Simulation summary

Task: estimate the HSE06 hybrid DFT result for an isolated sheet of ordered In0.75Ga0.25Se0.75S0.25.
Answer: VBM depth below vacuum 6.5 eV

Task: estimate the RPA@r2SCAN result for orthorhombic NbW3C4 in No. 42.
Answer: energy relative to the composition-weighted average of WC and NbC in their P-6m2 forms 15.07 meV per atom

Q: What does GGA-PBEsol give for ScCuOS in P4/nmm?
A: The ΘD (elastic) is 377.7 K.

Q: What does GGA-PBEsol give for the (100) surface of GdCuGa3 in I4mm (6.1 Å film)?
A: The mean distance to the closest neighbouring atom is 2.556 Å, the geometric slab thickness excluding atomic radii is 4.613 Å and the shortest interatomic distance d_min is 2.354 Å.